At the ωB97M-V//ωB97X-D3(BJ) level, gaseous WHCl2 (name: dichlorohydridotungsten) shows a W 5d share of the extra electron's orbital in the relaxed anion of 76 %, a Cl 3p share of the extra electron's orbital in the relaxed anion of 18 % and a root-mean-square radius of the extra electron's orbital in the relaxed anion of 1.6 Å. At the ωB97M-V//ωB97X-D3(BJ) level, gaseous WO3 (name: tungsten trioxide) shows a W 5d share of the extra electron's orbital in the relaxed anion of 49 %, a W 6s share of the extra electron's orbital in the relaxed anion of 34 %, a O 2p share of the extra electron's orbital in the relaxed anion of 10 %, a share of the extra electron's orbital in the relaxed anion that lies outside the free atoms' occupied shells of 7 % and a root-mean-square radius of the extra electron's orbital in the relaxed anion of 1.5 Å. According to ωB97M-V//ωB97X-D3(BJ), gaseous W(OMe)3 (name: trimethoxotungsten) has a W 5d share of the extra electron's orbital in the relaxed anion of 46 %, a W 6s share of the extra electron's orbital in the relaxed anion of 42 %, a share of the extra electron's orbital in the relaxed anion that lies outside the free atoms' occupied shells of 6 % and a root-mean-square radius of the extra electron's orbital in the relaxed anion of 2.2 Å. At the ωB97M-V//ωB97X-D3(BJ) level, gaseous WCp2 (name: bis(cyclopentadienyl)tungsten) shows a W 5d share of the extra electron's orbital in the relaxed anion of 75 %, a W 6s share of the extra electron's orbital in the relaxed anion of 17 % and a root-mean-square radius of the extra electron's orbital in the relaxed anion of 1.7 Å. At the ωB97M-V//ωB97X-D3(BJ) level, gaseous WCl3Br2 (name: dibromotrichlorotungsten) shows a W 5d share of the extra electron's orbital in the relaxed anion of 66 %, a Br 4p share of the extra electron's orbital in the relaxed anion of 20 %, a Cl 3p share of the extra electron's orbital in the relaxed anion of 11 % and a root-mean-square radius of the extra electron's orbital in the relaxed anion of 1.8 Å. At the ωB97M-V//ωB97X-D3(BJ) level, gaseous WCp(NO) (name: (cyclopentadienyl)(nitrosyl)tungsten) shows a W 5d share of the extra electron's orbital in the relaxed anion of 30 %, a O 2p share of the extra electron's orbital in the relaxed anion of 22 %, a W 6s share of the extra electron's orbital in the relaxed anion of 18 %, a N 2p share of the extra electron's orbital in the relaxed anion of 12 %, a C 2p share of the extra electron's orbital in the relaxed anion of 10 % and a share of the extra electron's orbital in the relaxed anion that lies outside the free atoms' occupied shells of 8 %. According to ωB97M-V//ωB97X-D3(BJ), gaseous WCl2(OH) (name: dichloro(hydroxo)tungsten) (remark: a ground state's spin is unsure) has a W 5d share of the extra electron's orbital in the relaxed anion of 57 %, a W 6s share of the extra electron's orbital in the relaxed anion of 36 %, a share of the extra electron's orbital in the relaxed anion that lies outside the free atoms' occupied shells of 5 % and a root-mean-square radius of the extra electron's orbital in the relaxed anion of 1.9 Å.